Computed values

Q: What does r²SCAN give for the (012) surface of NbCoSi (Pnma) (no spin)?
A: The γ_surf is 2.92 J/m^2.

Q: What does r2SCAN+rVV10 give for the (11-21) surface of Cs6HgO2 (P-31m)?
A: The γ_surf is 0.16 J/m^2.

Q: What does r²SCAN give for the (10-12) surface of hexagonal TaZn2 (P63/mmc, #194)?
A: The γ_surf is 2.32 J/m^2.

Q: What does r²SCAN give for the (100) surface of cubic NiGaGe (F-43m, #216) (nonmagnetic calculation)?
A: The γ_surf is 1.49 J/m^2.

Q: What does r²SCAN give for the (100) surface of monoclinic LaYO2(O2) (P21/m, #11)?
A: The γ_surf is 0.62 J/m^2.

Task: estimate the r²SCAN result for the (001) surface of Ca3Zr2O7 (I4/mmm) (remark: perhaps lowered by a distortion).
Answer: γ_surf 0.76 J/m^2

Task: estimate the r2SCAN+rVV10 result for the (102) surface of LiZn2InS4 (I-42m).
Answer: γ_surf 0.70 J/m^2

Q: What does r2SCAN+rVV10 give for the (210) surface of cubic Cd3BeSe4 (P-43m, #215)?
A: The γ_surf is 0.74 J/m^2.

Q: What does r²SCAN give for the (100) surface of tetragonal Nb4Fe4Si7 (I4/mmm, #139)?
A: The γ_surf is 2.16 J/m^2.

Task: estimate the r2SCAN+rVV10 result for the (100) surface of pyrite-type MgTe2 (Pa-3).
Answer: γ_surf 0.41 J/m^2

Task: estimate the r2SCAN+rVV10 result for the (100) surface of tetragonal Hf3SiO8 (I-42m, #121).
Answer: γ_surf 1.80 J/m^2

Task: estimate the r²SCAN result for the (110) surface of ZrNbRh6 (Fm-3m).
Answer: γ_surf 2.63 J/m^2

Q: What does r²SCAN give for the (11-20) surface of hexagonal Pr3Co13B2 (P6/mmm, #191)?
A: The γ_surf is 1.78 J/m^2.

Task: estimate the r²SCAN result for the (010) surface of orthorhombic Co2O3 (Pbcn, #60) (nonmagnetic calculation).
Answer: γ_surf 2.39 J/m^2

Q: What does r²SCAN give for the (107) surface of tetragonal NbAs (I41md, #109)?
A: The γ_surf is 2.04 J/m^2.

Q: What does r²SCAN give for the (21-31) surface of rhombohedral Sm6RuO12 (R-3, #148)?
A: The γ_surf is 0.82 J/m^2.

Task: estimate the r²SCAN result for the (113) surface of orthorhombic Ba2YInTe5 (Cmc21, #36) (remark: may be polar).
Answer: γ_surf 0.42 J/m^2

Q: What does r2SCAN+rVV10 give for the (001) surface of monoclinic Cu2In2SeS3 (C2, #5)?
A: The γ_surf is 0.65 J/m^2.

Task: estimate the r2SCAN+rVV10 result for the (010) surface of orthorhombic SrNb2O4 (Pbcm, #57).
Answer: γ_surf 1.33 J/m^2

Task: estimate the r²SCAN result for the (105) surface of C11b Hf2Cu.
Answer: γ_surf 2.08 J/m^2

Task: estimate the r²SCAN result for the (210) surface of cubic BaO2 (Pa-3, #205) (remark: perhaps lowered by a distortion).
Answer: γ_surf 0.35 J/m^2

Task: estimate the r²SCAN result for the (11-24) surface of trigonal BaMnTeO6 (P-31c, #163).
Answer: γ_surf 0.93 J/m^2

Task: estimate the r²SCAN result for the (110) surface of chalcopyrite LiInTe2 (I-42d).
Answer: γ_surf 0.34 J/m^2

Task: estimate the r²SCAN result for the (001) surface of tetragonal Zr3Te (I-4, #82).
Answer: γ_surf 1.28 J/m^2